In at the Sn position (site 1 of 2) in MgCdSn₂O₆ [R3, rhombohedral] (1-in-8 replacement) was studied in mBJ, where its total spin magnetic moment of the cell equals 1 μ_B and its maximum site-projected spin moment equals 0.130 μ_B. A neutral N vacancy (site 1 of 3) in GaAl₅N₆ [P31m, trigonal] (36-atom supercell) was studied in DFT-PBEsol (remark: doubtful: the moment doesn't fit the electron count, so bands are partly filled on this k-mesh), where its total spin magnetic moment of the cell equals 0.851 μ_B and its maximum site-projected spin moment equals 0.159 μ_B. A neutral interstitial F atom in CrGaO₃ [R32, rhombohedral] (40-atom supercell) was studied in DFT-PBE, where its total spin magnetic moment of the cell equals 1 μ_B and its maximum site-projected spin moment equals 2.581 μ_B. Within DFT-PBEsol, a neutral Ti vacancy in ZrTiO₄ [Pnc2, orthorhombic] (24-atom supercell) is found to have a total spin magnetic moment of the cell of 4 μ_B and a maximum site-projected spin moment of 0.541 μ_B.